Calculated properties

[DD-PBE0 on HSE06 geometries] monoclinic HfO2 (P21/c, no. 14), Co interstitial, charge state 0, total spin 1/2, approximate point group C1: total spin population on the Co atoms = 1.40 electrons, total spin population on the Hf atoms = -0.30 electrons, total spin population on the O atoms = -0.10 electrons